Simulation summary

HSEsol run on trigonal VRe₃S₆Se₂ (space group P3m1) finished: largest on-site spin moment = 1.192 μ_B
DFT-HSE06 run on monoclinic Tb₃TlRb₂S₆ (space group C2/m), under 1 GPa pressure finished: largest on-site spin moment = 5.986 μ_B
DFT-HSE06 run on Mg2Mn2S3Se (space group R3m) (remark: not the ground state) finished: largest on-site spin moment = 4.519 μ_B
DFT-r2SCAN run on Ba3Fe2SnO9 (space group P-3m1) finished: largest on-site spin moment = 3.411 μ_B
DFT-PBEsol run on WIr2Co (space group I4/mmm), spins up-down-up-down (remark: doubtful) finished: largest on-site spin moment = 0.001 μ_B, ΔE with respect to the parallel-spin start = 43.77 meV per Co atom
rev-vdW-DF2 run on orthorhombic CrFCl₂ (space group Immm), +2% equibiaxial strain in (001) finished: largest on-site spin moment = 2.839 μ_B, E_strain = 6.984 meV/atom, mean in-plane stress σ∥ (positive = tensile) = 3.113 GPa
DFT-PBEsol run on Cu4CoSi2S7 (space group C2) (remark: not the ground state) finished: largest on-site spin moment = 1.948 μ_B
optB88-vdW run on Na2MnSiSe4 (space group P-4) finished: largest on-site spin moment = 4.423 μ_B
DFT-r2SCAN run on Ca4RuO6 (space group R-3c), -2.4% uniaxial strain along [0001] finished: largest on-site spin moment = 1.489 μ_B, E_strain = 5.775 meV/atom, uniaxial stress (tension positive) = -6.035 GPa
optB86b-vdW run on V3Se2Te4 (space group P-6m2) finished: largest on-site spin moment = 0.890 μ_B
DFT-r2SCAN run on hexagonal MnHf₆AsP (space group P6̄), AFM, alternating (101̄0) planes (remark: doubtful) finished: largest on-site spin moment = 1.942 μ_B
revTPSS run on orthorhombic VMg₃O₄ (space group Cmmm) finished: largest on-site spin moment = 2.387 μ_B
DFT-r2SCAN run on monoclinic VZrO₄ (space group P2/c), FM ordering finished: largest on-site spin moment = 0.980 μ_B
GAM run on trigonal NpH₃ (space group P3̄m1), +3.6% equibiaxial strain in (0001) finished: largest on-site spin moment = 3.804 μ_B
DFT-r2SCAN run on tetragonal CrCs₂F₅ (space group P4/mmm), lattice parameters set to Cs₂MoF₅ values finished: largest on-site spin moment = 2.840 μ_B
DFT-HSE06 run on trigonal CrLiCs₂Br₆ (space group P3̄m1), up-up-down spin configuration finished: largest on-site spin moment = 3.023 μ_B, relative energy (ferromagnetic start = 0) = -0.294 meV per Cr atom
DFT-r2SCAN run on tetragonal FeYO₃ (space group P4mm) (remark: not the ground state) finished: largest on-site spin moment = 4.089 μ_B, ΔE (vs. R3̄c phase) = 92.66 meV/atom
DFT-HSE06 run on tetragonal NiCu₂MnTe₄ (space group P4̄2m) finished: largest on-site spin moment = 4.103 μ_B
PBEsol+SOC run on trigonal Eu₂H₃Cl (space group P3̄m1), +0.8% equibiaxial strain in (0001) finished: largest on-site spin moment = 6.585 μ_B, largest magnitude of the atomic orbital moment μL = 0.113 μ_B
PBE+U run on tetragonal Cr₃Ca₂Sr₂O₁₀ (space group I4/mmm) finished: largest on-site spin moment = 2.050 μ_B
LAK run on rhombohedral AlSc₃Cu₂O₈ (space group R3̄m) finished: largest on-site spin moment = 0.735 μ_B
DFT-PBEsol run on tetragonal Mg₂Fe₂OTe₃ (space group P4̄m2), up-up-down-down antiferromagnetic order finished: largest on-site spin moment = 2.819 μ_B, relative energy ΔE (FM start = 0) = -108.3 meV per Fe atom, N(E) within ~0.4 eV of EF = 0.827 states/eV per atom
DFT-PBEsol run on Sr3NiNb2O9 (space group P-3m1) finished: largest on-site spin moment = 1.548 μ_B
DFT-r2SCAN run on orthorhombic NiScO₃ (space group Pnma), AFM, alternating (001) planes finished: largest on-site spin moment = 0.758 μ_B, total energy relative to the FM-initialised calculation = 93.70 meV per Ni atom
TM run on monoclinic Nb₂VAlO₈ (space group Cm), AFM, alternating (110) planes finished: largest on-site spin moment = 1.682 μ_B
PBEsol+U run on SrCu3O4 (space group Cmmm) (remark: doubtful) finished: largest on-site spin moment = 0.586 μ_B
HISS run on orthorhombic U₃O₈ (space group Cmmm), +1.5% equibiaxial strain in (010) finished: largest on-site spin moment = 0.857 μ_B
r2SCAN+D3(BJ) run on rhombohedral IrZnF₆ (space group R3̄) finished: largest on-site spin moment = 0.601 μ_B
DFT-PBEsol run on Rb4OsO4 (space group C2/m) finished: largest on-site spin moment = 0.765 μ_B
DFT-PBEsol run on KNp2Te6 (space group Immm), +3% biaxial strain in the (001) plane (remark: doubtful: the k-mesh, or the interpolation on it, may be too coarse) finished: largest on-site spin moment = 3.469 μ_B
DFT-HSE06 run on TiVO3 (space group R3c) (remark: not the ground state) finished: largest on-site spin moment = 2.408 μ_B
MS-PBEl run on rutile VO₂ (space group P4₂/mnm), spin-parallel state finished: largest on-site spin moment = 1.122 μ_B